formula	space group	system	functional	remark	result
Cl interstitial in amorphous In-Zn-O (In:Zn = 2:1)	-	at a site where it rests at charge -1 as a chloride ion, with Cl bonded to In at 2.60 Å, In at 2.81 Å, In at 2.86 Å, In at 2.86 Å, Fermi level at the conduction band minimum, against ½Cl2	r2SCAN meta-GGA	a learned potential made the glass; not checked against measurements; one site in one model	formation energy in charge state -1 -0.85 eV
AlN (aluminium nitride)	-	N-site Si, BTE-RTA, T = 300 K, q = -1, n_def = 1e20 cm⁻³, carrier-phonon scattering not included	r²SCAN + T-matrix and Boltzmann transport	this method missed its lab check on dopants that give free carriers; the defect's scattering is probably a little low; the change in the bonds probably reaches beyond the atoms calculated	phonon frequency at 50% thermal conductivity accumulation 3.1 THz; cutoff phonon mean free path for 50% accumulation of κ_lat 490 nm
niobium–indium neutral-atom pair in isolation	-	energies in the center-of-mass system, collision at zero impact parameter, lowest state found	scalar-relativistic MP2	not checked against measurements; less sure, as one determinant describes the pair poorly	distance of closest approach at 3 eV 1.987 Å; distance of closest approach at 10 eV 1.772 Å
(0001)-oriented α-Al2O3 with its surface hydroxylated to 15.3 bridging OH per nm²	-	P atom (in Cl2P; bonded to 2 Cl, and to O of the surface) of reacted PCl3 (split into Cl2P (on O) and HCl (with H from the slab, with no bond to the surface)), θ = 0.73 nm⁻²	HSE06 ΔSCF on r²SCAN+rVV10 geometries	not checked against measurements; other products may be lower	phosphorus 2p3/2 core-electron binding energy shift (ΔCEBE) from P bonded to 3 Cl in gaseous PCl3 -2.65 eV
Cu (copper)	Fm-3m	adsorbed atomic Cl on the (111) surface, surface: vicinal (557) (no reconstruction), step: type A (close-packed, square microfacet), terrace width: 12.4 Å, coverage: 1 Cl per 7.6 Å of step, site: terrace-center fcc, coordination: 3 terrace Cu	DFT (PBEsol)	converged only to about 0.04 eV	WF shift vs. the pristine surface 0.06 eV
gas-phase dissociative ionization e⁻ + GeMeBr2 → GeMeBr + Br⁺ + 2 e⁻	-	-	CCSD(T)//ωB97X-D3(BJ)	not checked against measurements	thermodynamic threshold (T = 0 K) 13.67 eV
Na atom inserted into amorphous SrTiO3	-	q = +1 e, Fermi level in mid-gap, arithmetic mean over the global-minimum sites of the cells	DD-PBE0 on r²SCAN geometries	not checked against measurements; a learned potential made the glass	incorporation energy relative to an isolated Na atom -2.80 eV
bimolecular gas-phase abstraction step SiH3 + ZrF4 → SiH3F + ZrF3	-	-	ωB97X-D3(BJ)	-	Hirshfeld atomic charge of zirconium in product 1 0.85 e; length of the new silicon–fluorine bond in the second reaction product 1.61 Å; Si-F Mayer BO (bond formed, product 2) 1.06; Hirshfeld partial charge q(Si) in the second product 0.43 e
dried non-crystalline SiO2 with strained, surface-exposed Si and free OH at an areal density of 1.4 nm⁻²	-	C atom (in C2H6N; bonded to 3 H and N; one of 2 alike) of reacted ZrCp(NMe2)3 (split into C9H17N2Zr (on O) and C2H6N (on Si)), θ = 0.69 nm⁻²	r²SCAN ΔSCF on r²SCAN+rVV10 geometries	not checked against measurements; one small patch, and a learned potential made the glass; the surface is metastable, as it has a lower form; other products may be lower	C 1s core-level shift (CLS) referenced to C with 3 H and one N as bonded neighbors in an isolated ZrCp(NMe2)3 molecule 0.31 eV; initial-state part of the C 1s shift (relative to C bonded to 3 H and N in gaseous ZrCp(NMe2)3) 0.79 eV; final-state (screening) part of the C 1s shift (relative to C bonded to 3 H and N in gaseous ZrCp(NMe2)3) -0.48 eV
the reaction SiCl2F2* → SiCl2F* + F* on Si-terminated CoSi2(111)	-	-	harmonic transition-state theory on rev-vdW-DF2	this method missed its lab check on barriers	log₁₀ of the forward rate constant k_f (s⁻¹) at 200 °C 0.7; log₁₀ of the forward rate constant k_f (s⁻¹) at 300 °C 2.7; log₁₀ of the forward rate constant k_f (s⁻¹) at 400 °C 4.1; log10(k_rev/s⁻¹) at 300 °C, per site at unit coverages -1.5; log10 of the fraction of gas-phase collisions with the surface that lead to reaction at 300 °C -11.0
Cu atom inserted into amorphous CaMgSi2O6	-	charge state +1, averaged over cells	r2SCAN meta-GGA	a learned potential made the glass	atoms-in-molecules charge of Cu in the pre-migration state 0.62 e; total magnetic moment in the initial state of migration 0 Bohr magnetons; distance from Cu to its nearest atom at the start of migration 1.83 Å; network deformation energy of the glass in the initial configuration of the diffusion hop 0.95 eV
Zn–O cleavage by H3PO4(aq) in Zn(OH)(H2O)2–OGa(OH)2(H2O) (In, Ga, Zn or Sn oxide model cluster, e.g. for IGZO or ITO)	-	3 extra explicit H2O, [etchant] = 1 M, incoming ligand coordinates to the metal first	ωB97M-V/SMD//B3LYP-D4	this method missed its lab check; includes the metal's uptake of water; the metal may hold too few waters; forms with a further bridge, which can be much lower, were left out	ΔG of the reactant complex vs. separated reactants (25 °C) -45.7 kJ mol⁻¹; Gibbs free energy of the first transition state (Zn-O bond formation) relative to the separated reactants at 25 °C -31.4 kJ mol⁻¹; Gibbs free energy of the intermediate (bond intact, new non-water ligand on the metal) relative to the separated reactants at 25 °C -64.1 kJ mol⁻¹; ΔG of TS2 vs. separated reactants (Zn–O cleavage, 25 °C) -44.3 kJ mol⁻¹; G(product complex) − G(separated reactants) at 25 °C -45.1 kJ mol⁻¹
the gas-phase ion-pair formation e⁻ + C2HF → CF⁺ + CH⁻ + e⁻	-	parent molecule: fluoroacetylene	ωB97M-V//ωB97X-D3(BJ)	not checked against measurements	thermodynamic threshold (T = 0 K) 15.32 eV
amorphous oxide with a metal composition of In:Ga:Zn = 1:2:1	-	Zn atom (neighbours O at 1.92, 2.02, 2.05 and 2.43 Å; H at 1.70 Å; nearest metal Ga at 3.13 Å; 1.7 Å from the defect) at interstitial H (charge 0; as H on metal; nearest metals Zn at 1.7 Å, Ga at 2.5 Å, Ga at 2.8 Å, Ga at 2.9 Å and In at 2.9 Å)	r2SCAN meta-GGA	a learned potential made the glass; this form is never the stable one in HSE06	s-projected atomic spin population (PAW sphere) 0.006 electrons; p-projected spin density integrated over the atomic PAW sphere 0.021 electrons; atomic d spin population ρ_d within the PAW radius 0.073 electrons
tetragonal P42/nmc phase of ZrO2 with Y on 6.25% of the cation sublattice, 1.56% of O sites vacant for charge compensation and a further 1.56% vacant without compensation	-	relaxed lattice parameters and positions (zero stress), one Zr30Y2O62 SQS, no configurational averaging	r²SCAN+rVV10	not checked against measurements	minimum pseudocubic lattice parameter 5.093 Å; intermediate pseudocubic lattice parameter 5.103 Å; longest pseudocubic axis 5.177 Å
otherwise clean Si(001)-2x1 strained in plane by +1.5%	-	reaction BH2* → BH* + H* (decomposition of an adsorbed fragment; the group's H moves to a surface Si atom that is three or more bonds from its site, and its B atom bonds to a surface Si atom that is two bonds from its site) at the two atoms of one dimer (Si-BH2 and Si-H), 2.44 nm² surface cell	RPBE//r²SCAN+rVV10	not checked against measurements; a bare dimer is flat rather than buckled in some state; on this stretched face a flat dimer may be lower; other bonds change too; the surface rearranged as it relaxed	reaction energy (negative = exothermic) -0.43 eV
wurtzite GaN co-doped with Mg (4.17% of cation sites) and Sn (4.17% of cation sites)	-	relaxed lattice parameters and positions (zero stress), one Ga44Mg2Sn2N48 SQS, no configurational averaging	DFT-LDA	not checked against measurements	piezoelectrically stiffened longitudinal sound velocity along the c axis 7.98 km s⁻¹
the gas-phase dissociative ionization e⁻ + GaHBr → GaH + Br⁺ + 2 e⁻	-	-	B2GP-PLYP-D3(BJ)//ωB97X-D3(BJ)	not checked against measurements	thermodynamic threshold (T = 0 K) 14.07 eV
gaseous Hf(SMe)4⁻	-	doublet, anion of: tetrakis(methanethiolato)hafnium	ωB97X-D3(BJ)	-	Hirshfeld charge of the hafnium atom 0.33 e; least positive Hirshfeld charge on one methanethiolato ligand -0.34 e; most positive Hirshfeld charge on one methanethiolato ligand -0.31 e; Hf Hirshfeld spin population 0.70; lowest Hirshfeld spin population on one methanethiolato ligand 0.07; highest Hirshfeld spin population on one methanethiolato ligand 0.08
Ta(N(CH3)2)4(NH2) adsorbed on N-terminated ε-TaN(10-11)	-	-	rev-vdW-DF2	some starts fell apart, so it may be short-lived	shortest Ta–N bond length between adsorbate and surface 2.06 Å; shortest Ta(adsorbate)–Ta(surface) bond length 2.98 Å; shortest N–Ta bond length between adsorbate and surface 2.29 Å; C-H bond length of the adsorbed species 1.14 Å; maximum Ta-N bond length within the adsorbate 2.33 Å; maximum C-N bond length within the adsorbate 1.48 Å
YNi2Ge2	I4/mmm	r2SCAN structure	r²SCAN + spin-orbit coupling + Boltzmann transport with a constant relaxation time	the same calculation in r2SCAN missed its lab check on Hall coefficients for a constant mean free path	ordinary R_H (B ∥ a, B → 0, 295 K) 2.14 ×10⁻¹⁰ m³/C; low-field ordinary Hall coefficient R_H at 295 K for B ∥ c -1.13 ×10⁻¹⁰ m³/C; ordinary Hall effect (OHE) coefficient averaged over orientations at 295 K (weak field, negative for electrons) 1.05 ×10⁻¹⁰ m³/C
reaction MoO(PhEt)* → MoO* + PhEt* on Mo(110)	-	PhEt: ethylbenzene	rev-vdW-DF2	this method missed its lab check; the saddle has no imaginary mode on a rigid slab	barrier height from the adsorbed reactant to the transition state 0.66 eV
CH3NCH2 adsorbed on Al/Rh-terminated RhAl(110)	-	-	rev-vdW-DF2	-	shortest C–Rh bond length between adsorbate and surface 2.14 Å; shortest N–Al bond length between adsorbate and surface 1.92 Å; shortest N–Rh bond length between adsorbate and surface 2.22 Å; C-H bond length of the adsorbed species 1.10 Å; maximum C-N bond length within the adsorbate 1.47 Å
CHCHCH* dissociation into C2H2* and CH* on Ni(111)	-	-	RPBE//rev-vdW-DF2	not checked against measurements	reaction energy with each species adsorbed separately -0.25 eV